Calculated properties

PBE0-D3(BJ) predicts that the gas-phase reaction NbEtF4 → NbF4 + Et has a Nb-C distance to the leaving ligand in the reactant of 2.130 Å, a total Wiberg-Mayer bond order to the leaving ligand of 0.91, a relaxed force constant of the bond that breaks of 211 N/m, a Bader charge on the leaving ligand in the reactant of -0.26 e and an electronic dissociation energy to unrelaxed fragments of 295 kJ/mol.